DFT results

MnFe2Co (I4/mmm) by DFT (r2SCAN) -> PDOS(EF) of manganese 3d orbitals per eV per atom of Mn 0.35, PDOS(EF) of iron 3d orbitals per eV per atom of Fe 0.48, PDOS(EF) of cobalt 3d orbitals per eV per atom of Co 0.44